DFT results

HoAgTe₂ (P-42₁m, #113), p-type transport
functional: HSE06 hybrid DFT
Seebeck coefficient at 300 K (doping 1e+18 per cm³): 373 μV/K
Seebeck coefficient at 300 K (doping 1e+19 per cm³): 186 μV/K
Seebeck coefficient at 300 K (doping 1e+20 per cm³): 71 μV/K
Seebeck coefficient at 300 K (doping 1e+21 per cm³): 41 μV/K

Sr₃Al₂O₆ (tristrontium aluminate) (I4/mmm, #139), conduction-band electrons
functional: r2SCAN with spin–orbit coupling
Seebeck coefficient at 300 K (doping 1e+18 per cm³): -452 μV/K
Seebeck coefficient at 300 K (doping 1e+19 per cm³): -261 μV/K
Seebeck coefficient at 300 K (doping 1e+20 per cm³): -122 μV/K
Seebeck coefficient at 300 K (doping 1e+21 per cm³): -41 μV/K

NaBrO₂·3H₂O (P-1, #2), conduction-band electrons
functional: HSE06 with spin–orbit coupling
Seebeck coefficient at 300 K (doping 1e+18 per cm³): -637 μV/K
Seebeck coefficient at 300 K (doping 1e+19 per cm³): -439 μV/K
Seebeck coefficient at 300 K (doping 1e+20 per cm³): -242 μV/K
Seebeck coefficient at 300 K (doping 1e+21 per cm³): -68 μV/K

Cu₂ZrTeSeS (C2/m, #12), conduction-band electrons
functional: HSE06 with spin–orbit coupling
Seebeck coefficient at 300 K (doping 1e+18 per cm³): -487 μV/K
Seebeck coefficient at 300 K (doping 1e+19 per cm³): -291 μV/K
Seebeck coefficient at 300 K (doping 1e+20 per cm³): -119 μV/K
Seebeck coefficient at 300 K (doping 1e+21 per cm³): -15 μV/K

SbSeS₅ (P1, #1), conduction-band electrons
functional: r2SCAN with spin–orbit coupling
Seebeck coefficient at 300 K (doping 1e+18 per cm³): -563 μV/K
Seebeck coefficient at 300 K (doping 1e+19 per cm³): -365 μV/K
Seebeck coefficient at 300 K (doping 1e+20 per cm³): -173 μV/K
Seebeck coefficient at 300 K (doping 1e+21 per cm³): -21 μV/K

SrCuTeF (P4/nmm), holes
functional: r2SCAN with spin–orbit coupling
Seebeck coefficient at 300 K (doping 1e+18 per cm³): 498 μV/K
Seebeck coefficient at 300 K (doping 1e+19 per cm³): 301 μV/K
Seebeck coefficient at 300 K (doping 1e+20 per cm³): 118 μV/K
Seebeck coefficient at 300 K (doping 1e+21 per cm³): 49 μV/K

Mg₂CdZnO₄ (I-42m, #121), conduction-band electrons
functional: HSE06 with spin–orbit coupling
Seebeck coefficient at 300 K (doping 1e+18 per cm³): -340 μV/K
Seebeck coefficient at 300 K (doping 1e+19 per cm³): -157 μV/K
Seebeck coefficient at 300 K (doping 1e+20 per cm³): -44 μV/K

rosiaite-type lead metaantimonate, conduction-band electrons
functional: HSE06 with spin–orbit coupling
Seebeck coefficient at 300 K (doping 1e+18 per cm³): -378 μV/K
Seebeck coefficient at 300 K (doping 1e+19 per cm³): -190 μV/K
Seebeck coefficient at 300 K (doping 1e+20 per cm³): -58 μV/K